Computed values

DFT-r2SCAN predicts that La3Co2(CN)2N (I4/mmm) has a mean Bader charge (La) of 1.69 e, a mean Bader charge (Co) of 0.28 e, a mean Bader charge (C) of -0.35 e and a mean Bader charge (N) of -1.65 e.

r²SCAN+rVV10 gives K2PI5 (I4mm) a mean Bader charge (K) of 0.87 e, a mean Bader charge (P) of 0.41 e and a mean Bader charge (I) of -0.43 e.

DFT-r2SCAN gives Y12Ni6Ga (Im-3) a mean Bader charge (Y) of 1.24 e, a mean Bader charge (Ni) of -1.84 e and a mean Bader charge (Ga) of -2.44 e.

r²SCAN+rVV10 predicts that C18H22MgO14 (P-1) has a mean Bader charge (Mg) of 1.77 e, a mean Bader charge (H) of 0.34 e, a mean Bader charge (C) of 0.48 e and a mean Bader charge (O) of -1.27 e.

DFT-r2SCAN predicts that Ca(BH4)2 (P42/m) has a mean Bader charge (Ca) of 1.62 e, a mean Bader charge (B) of 1.78 e and a mean Bader charge (H) of -0.65 e.

DFT-r2SCAN predicts that SmPdP (P63/mmc) has a mean Bader charge (Sm) of 1.71 e, a mean Bader charge (Pd) of -0.67 e and a mean Bader charge (P) of -1.04 e.

DFT-r2SCAN predicts that Sr2Ru2P2N (C2/m) has a mean Bader charge (Sr) of 1.40 e, a mean Bader charge (Ru) of 0.09 e, a mean Bader charge (P) of -0.85 e and a mean Bader charge (N) of -1.30 e.

DFT-r2SCAN gives Ta3Nb2W3 (Immm) a mean Bader charge (Ta) of 0.37 e, a mean Bader charge (Nb) of 0.45 e and a mean Bader charge (W) of -0.66 e.

DFT-r2SCAN gives Sc4MgRh5 (P4/mmm) a mean Bader charge (Sc) of 1.57 e, a mean Bader charge (Mg) of 1.58 e and a mean Bader charge (Rh) of -1.57 e.

DFT-r2SCAN predicts that Pd3Ga (Cmcm) has a mean Bader charge (Pd) of -0.23 e and a mean Bader charge (Ga) of 0.69 e.

DFT-r2SCAN gives La5Fe3Al2 (I213) a mean Bader charge (La) of 0.91 e, a mean Bader charge (Fe) of -1.55 e and a mean Bader charge (Al) of 0.05 e.

r²SCAN+rVV10 predicts that AsP3 (Cm) has a mean Bader charge (As) of 0.22 e and a mean Bader charge (P) of -0.07 e.

DFT-r2SCAN predicts that Ni4Ir2GaSi (P-4m2) has a mean Bader charge (Ni) of 0.12 e, a mean Bader charge (Ir) of -1.06 e, a mean Bader charge (Ga) of 0.63 e and a mean Bader charge (Si) of 1.03 e.

DFT-r2SCAN predicts that LaRhGe (P21/c) has a mean Bader charge (La) of 1.47 e, a mean Bader charge (Rh) of -1.04 e and a mean Bader charge (Ge) of -0.44 e.

DFT-r2SCAN gives Y4PdBi (P21/m) a mean Bader charge (Y) of 1.19 e, a mean Bader charge (Pd) of -2.76 e and a mean Bader charge (Bi) of -1.99 e.

DFT-r2SCAN predicts that Ba6IrAu3 (P21/c) has a mean Bader charge (Ba) of 1.07 e, a mean Bader charge (Ir) of -1.99 e and a mean Bader charge (Au) of -1.47 e.